Computed values

Crystal & Case & Method & Remark & Energy relative to AbC AbA stacking [meV per unit cell] & Interlayer spacing between the facing atomic planes [Å] \\
\hline
parallel bilayer of H-WTe2 on HfS2 in AbC CaC stacking & stacking listed bottom to top, anions in uppercase, layers strained to a common in-plane lattice constant & optB86b-vdW & not checked against measurements; rough, as the gap is nearly or fully closed; sensitive to the choice of valence shells & 80.54 & 3.780 \\